Task: estimate the r²SCAN+rVV10 result for a film of zinc(0001) on Sb$_2$AsS$_2$(20$\bar{1}$).
Answer: shortest distance across 2.77 Å and interface dipole 0.0771 eV

Task: estimate the r²SCAN with HSE06 band edges result for the Mo$_3$Sc/amorphous zirconia interface (remark: a learned potential made the glass; doubtful).
Answer: hole barrier 4.21 eV

Task: estimate the r²SCAN+rVV10 result for a film of B$_{13}$C$_2$(0001) on tetragonal barium titanate (100).
Answer: shortest distance across 1.37 Å and interface dipole 1.17 eV

Task: estimate the r²SCAN+rVV10 result for a film of LaMg$_2$(111) on tungsten diselenide (0001).
Answer: shortest distance across 2.86 Å and interface dipole -1.00 eV

Task: estimate the r²SCAN+rVV10 result for a film of NaInS$_2$(10$\bar{1}$4) on CZTS(001).
Answer: work of separation 0.785 J/m² and shortest distance across 2.30 Å

Task: estimate the r²SCAN+rVV10 result for monolayer MoSe2 on Au(100).
Answer: unrelaxed work of separation 0.788 J/m², spacing 2.73 Å, work function of the contact 5.21 eV and change of vacuum level on adding the sheet -0.644 eV

Task: estimate the r2SCAN result for wurtzite-derived Zn$_2$PN$_3$.
Answer: work of adhesion to Ag(001) by r2SCAN 0.75 J/m², energy of the interface with Ag(001) by r2SCAN 1.65 J/m² and wetting ratio with Ag(001) by r2SCAN 0.37

Task: estimate the r²SCAN+rVV10 with HSE06 band edges result for a bilayer with magnesium iodide on top of WSSe (remark: this method failed a lab check: barrier for holes).
Answer: hole barrier from the lower sheet into the upper 1.55 eV

Q: What does r²SCAN+rVV10 give for a film of AgCu$_2$PS$_4$(010) on strontium titanate (100)?
A: The work of separation is 0.537 J/m², the shortest distance across is 1.79 Å and the interface dipole is 1.47 eV.

Q: What does r²SCAN+rVV10 with HSE06 band edges give for beryllium selenide (110) grown on zinc rhodium oxide (110)?
A: The valence offset (film less substrate) is 0.799 eV and the conduction offset (film less substrate) is 1.20 eV.

Q: What does r2SCAN give for the yttrium/zinc telluride (001) contact?
A: The interface energy is -2.03 J/m².

Q: What does r²SCAN+rVV10 give for a film of trinickel silicide (100) on bismuth oxide (10$\bar{1}$) (remark: this method failed a lab check: work of separation)?
A: The work of separation is 1.21 J/m².